formula  space group  theory  remark  result
GaAl4PAs4  R3m  PET-OMat-S+D3(BJ) (machine-learned potential)  -  second-order elastic constant C44 36.20 GPa; isotropic Poisson ratio (VRH) 0.266; calculated Vickers hardness (empirical relation) 6.219 GPa; longitudinal acoustic velocity (polycrystalline average) 5.838 km s⁻¹; speed of sound (shear waves, polycrystal) 3.296 km s⁻¹; Debye characteristic temperature from elastic data 388.0 K
AgTa4  I4/mmm  SevenNet-l3i5 (machine-learned potential)  doubtful: it relaxed to a cell whose proportions differ from the given one's by over 8%  bulk elastic modulus 199 GPa